Calculated properties

HSE06 predicts that a two-dimensional (2D) nanosheet of HfZr2S3Se3 (remark: doubtful) has an electron affinity of 5.0 eV.
PBEsol predicts that the (10-10) surface of InGeBr3 [#148] (8.4 Å thick film) has an electron affinity of 3.4 eV.